r2SCAN+U run on YCrO4 [I41/a] finished: formation energy from the elements = -2.8 eV/atom
r2SCAN run on cubic Sr4Ir6O19 [I23, No. 197] finished: formation energy from the elements = -1.6 eV/atom
r2SCAN+rVV10 run on monoclinic YIn4Br7 [C2/m, No. 12] finished: formation energy from the elements = -1.2 eV/atom
r2SCAN run on orthorhombic Bi2Ga4O9 [Pbam, No. 55] finished: formation energy from the elements = -1.8 eV/atom
r2SCAN run on ZrAuGa [P63/mmc] finished: formation energy from the elements = -0.6 eV/atom
r2SCAN run on tetragonal Ag3Ga2AlSe6 [I-4, No. 82] finished: formation energy from the elements = -0.6 eV/atom
r2SCAN+U run on monoclinic Sr3Cr2O8 [C2, No. 5] finished: formation energy from the elements = -2.7 eV/atom
r2SCAN run on TaAs2 [C2/m] finished: formation energy from the elements = -0.5 eV/atom